Task: estimate the r²SCAN result for MgCu2-type Al₂Sr (Fd-3m, No. 227).
Answer: magnetic moment 0.0 μB per atom

Task: estimate the r²SCAN result for Sc2IrO6 (P321).
Answer: largest atomic moment 1.14 μB, magnetisation 0.00 T and lead of parallel spins over the best other order -54 meV per magnetic atom

Task: estimate the HSE result for GePN₃ (Cc, No. 9).
Answer: theoretical least direct gap 5.31 eV and theoretical band gap with spin-orbit coupling 5.30 eV

Task: estimate the r2SCAN linear response result for Mn₂BaO₃ (Immm, No. 71) (transition: Néel).
Answer: mean-field Néel temperature by linear response 430 K